bare NiSi(010), in the setting Pnma, whose b is the shortest axis, surface Ni atom (bonded to H and 4 Si, and to Si of the adsorbate; 0.1 Å above the adsorbate-free surface's top heavy atom) beside reacted SiH2 (split into SiH (on Ni and Si) and H (on Ni)), coverage 0.89 per nm² / PBEsol ΔSCF on r2SCAN+rVV10 geometries (remark: its lab check passed, but had no case like this; the thin slab distorts; the surface is metastable, as it has a lower form; other products may be lower) / core-level Ni 2p3/2 binding-energy shift (relative to the substrate's own line) -0.23 eV